Au6InAl [P4/mmm] by WC -> V/N 17.3 Å³ per atom
YIr2Si2 [P4/nmm], -2.4% uniaxial strain along [001] by DFT-r2SCAN -> mean lateral strain ε_lat 0.863 %
AuBe5-type UNi5, +3% biaxial strain in the (001) plane, other dimensions held by MACE-MPA-0 (machine-learned potential) -> softest optical mode frequency at q = 0 (negative if unstable) 63.58 1/cm
Ti2Si5C5Sn2 [R3m] by DFT-r2SCAN -> heat of formation 0.38 eV per atom
MoIr3Pt4 [I4/mmm] by DFT-PBEsol -> V/N 14.6 Å³ per atom
TiTaFeCo [F-43m] by r2SCAN+SOC -> total magnetic moment per atom 0.46 μB per atom
W2TiS5Te [Cm], +1% biaxial strain in the (001) plane by rev-vdW-DF2 -> V/N 20.1 Å³ per atom
MnZnF4 [Pnc2] by r2SCAN+rVV10 (remark: not the ground state; doubtful) -> directionally averaged hole effective mass (harmonic mean) 3.375 m0
BaLaAgSe3 [P21/m] by PET-MAD-S 1.6 (machine-learned potential) -> heat of formation -1.86 eV per atom
Na4Si3Ge [Pmm2] by AM05 -> calculated VBM–CBM gap 0.00 eV
Ba2Sc2O5 [Pbam], at 6 GPa by DFT-r2SCAN -> calculated VBM–CBM gap 3.22 eV
C15H10O2 [P-1], at 3 GPa by r2SCAN+rVV10 -> calculated lowest direct bandgap 1.728 eV